First-principles data

Crystal	Case	Theory	Remark	Result
α-cristobalite SiO₂(101) at a single-silanol coverage of 4.9 groups/nm²	etch step (*O)SiF3 + HCl(g) + NH3(g) → *OH + NH3(g) + SiClF3(g) (HCl breaking the last Si-O back bond, with NH3 as the proton's relay; once the site has reacted with 2 HF), in-plane cell area of 1.63 nm²	r²SCAN+rVV10	a proton is already shared or passed in the adsorbed state; the saddle covers only a later part of the step	zero-point correction to the activation barrier (from the adsorbed state) -0.10 eV
hydroxylated bixbyite In2O3(111), with 3.4 bridging OH per nm²	reaction O-H* + ZrCp(NMe2)3 → O-Zr(C5H5)(NMe2)2* + HNMe2 (first ligand exchange), 1.78 nm² cell	r²SCAN+rVV10	-	zero-point correction to the activation barrier (from the adsorbed state) -0.08 eV; zero-point correction to the transition-state energy (relative to the separated reactants) -0.02 eV; zero-point correction to the adsorption energy before reaction 0.06 eV; zero-point correction to the reaction energy (from the separated reactants to the separated products) 0.04 eV
Ta(110) with 7.3 F/nm² on the terrace	etch step *TaOF2 + *F → TaOF3(g) (the Ta is an adatom, and takes F from the terrace), cell area 1.23 nm²	r²SCAN+rVV10	the saddle may be that of another motion	zero-point correction to the activation barrier -0.01 eV
LiF (100) surface	ligand transfer F* + CH3OH → OCH3* + HF, which hands OCH3 to a top Li atom (originally bonded to 5 F), cell area 1.18 nm²	r²SCAN+rVV10	the saddle may be that of another motion	zero-point correction to the activation barrier (from the adsorbed state) 0.02 eV; zero-point correction to the transition-state energy (relative to the separated reactants) 0.04 eV
otherwise H-covered Si(001)-2×1	reaction GeH3CH3(g) → GeH2CH3* + H* (dissociative adsorption) at neighbouring atoms of two dimers in one row (bare Si and bare Si), 2.36 nm² cell	r²SCAN+rVV10	-	zero-point correction to the activation barrier (from the adsorbed state) -0.03 eV; zero-point correction to the transition-state energy (relative to the separated reactants) -0.03 eV; zero-point correction to the adsorption energy before reaction 0.00 eV; zero-point correction to the reaction energy (from the separated reactants to the product) 0.05 eV
bare TiN(111), ending in Ti	etch step CF4(g) → CF3 (on 3 Ti) + F (on 3 Ti) (CF4 breaking its C-F bond), 0.93 nm² cell	r²SCAN+rVV10	r2SCAN+rVV10's magnetism here may be an artefact	zero-point correction to the activation barrier (from the adsorbed state) -0.05 eV; zero-point correction to the transition-state energy (relative to the separated reactants) -0.05 eV; zero-point correction to the adsorption energy before reaction 0.01 eV; zero-point correction to the reaction energy (from the separated reactants to the product) -0.09 eV
adsorbate-free InN(101̄0)	reaction Ga(C2H5)3(g) → Ga(C2H5)2* + C2H5* (dissociative adsorption; Ga(C2H5)2 goes to the N atom and C2H5 to the In atom) at two bonded surface atoms (bare In and bare N), surface supercell of 1.61 nm²	r²SCAN+rVV10	-	zero-point correction to the activation barrier (from the adsorbed state) 0.00 eV; zero-point correction to the transition-state energy (relative to the separated reactants) -0.03 eV; zero-point correction to the adsorption energy before reaction -0.03 eV; zero-point correction to the reaction energy (from the separated reactants to the product) 0.01 eV
clean monoclinic HfO₂(001) surface	etch step SF6(g) → 2 F (each on 2 Hf) + SF4 (on 1 O), with the surface's O-Hf formed, and Hf-O parted (SF6 breaking its S-F bond), cell area 1.06 nm²	r²SCAN+rVV10	the surface is metastable, as it has a lower form	zero-point correction to the activation barrier (from the adsorbed state) -0.12 eV; zero-point correction to the transition-state energy (relative to the separated reactants) -0.10 eV; zero-point correction to the adsorption energy before reaction 0.01 eV; zero-point correction to the reaction energy (from the separated reactants to the product) 0.00 eV
W(110), with half a layer of O in threefold hollows (2×1)	reaction WF6 → WF5* + F* (dissociative adsorption), 1.13 nm² cell	r²SCAN+rVV10	a structure isn't fully relaxed; the saddle covers only part of the step; the saddle may be that of another motion	zero-point correction to the activation barrier (from the adsorbed state) 0.02 eV; zero-point correction to the transition-state energy (relative to the separated reactants) 0.00 eV
LaF₃ (0001) surface	ligand transfer F* + SiI4 → I* + SiFI3, which hands I to a top La atom (originally bonded to 9 F), cell area 1.33 nm²	r²SCAN+rVV10	other bonds change too	zero-point correction to the activation barrier (from the adsorbed state) -0.01 eV; zero-point correction to the transition-state energy (relative to the separated reactants) 0.00 eV; zero-point correction to the reaction energy (from the separated reactants to the separated products) 0.02 eV
clean Y₂O₃(111) slab with the bixbyite structure	ligand transfer O* + COF2 → O-COF* + F*, which hands F to a top Y atom (originally bonded to 5 O), cell area 1.94 nm²	r²SCAN+rVV10	the saddle covers only a later part of the step	zero-point correction to the activation barrier (from the adsorbed state) -0.02 eV; zero-point correction to the transition-state energy (relative to the separated reactants) 0.02 eV
AlN(101̄0) passivated with OH on Al and H on N, one on each top-layer atom	reaction O-H* + InMe3 → O-InMe2* + CH4 (first ligand exchange), surface supercell of 0.93 nm²	r²SCAN+rVV10	-	zero-point correction to the activation barrier (from the adsorbed state) -0.12 eV; zero-point correction to the transition-state energy (relative to the separated reactants) -0.05 eV; zero-point correction to the adsorption energy before reaction 0.07 eV; zero-point correction to the reaction energy (from the separated reactants to the separated products) 0.02 eV
otherwise clean GaN(10-10)	reaction CH3* + H* → CH4(g) (recombinative desorption) at two bonded surface atoms (In-CH3 and N-H), 1.32 nm² cell	r²SCAN+rVV10	-	zero-point correction to the activation barrier -0.15 eV; zero-point correction to the reaction energy (to the separated products) -0.07 eV